amorphous SiO2 bearing 4.1 OH per nm², with adsorbed C2H2, coverage 0.69 per nm², reacted: 1 of its C on 1 O, 1 of its C on 1 Si, inserted into a surface bond, and in the surface 1 Si-O bond opened
functional: RPBE-D3//r2SCAN+rVV10
remark: the same calculation in r2SCAN+rVV10 missed its lab check; one small patch, and a learned potential made the glass; the surface is metastable, as it has a lower form; other products may be lower
ΔE_ads, reactive, from the gas phase (exothermic < 0): -1.32 eV

HfCl4 on clean Si(111)-(2×2) with adatoms and rest atoms, coverage 0.65 per nm², reacted: split into HfCl3 (on Si) and Cl (on Si), 1 Hf-Cl bond opened
functional: r2SCAN+rVV10
remark: this method missed its lab check; other products may be lower
ΔE_ads, reactive, from the gas phase (exothermic < 0): -1.53 eV

H2O adsorbed on bare amorphous HfO2, coverage 0.84 per nm², reacted: split into OH (on Hf) and H (on O), 1 O-H bond opened
functional: RPBE-D3//r2SCAN+rVV10
remark: not checked against measurements; one small patch, and a learned potential made the glass; other products may be lower
ΔE_ads, reactive, from the gas phase (exothermic < 0): -1.48 eV